Simulation summary

r2SCAN run on substitutional Al on the Ti site at the Σ5 (310)/[001] STGB of rock-salt TiN, solute swapped for a Ti atom 1.1 Å from the plane of the boundary, one per 0.57 nm² of boundary area (remark: not checked against measurements) finished: E_seg relative to a substitutional site in bulk TiN (negative if bound) = 0.08 eV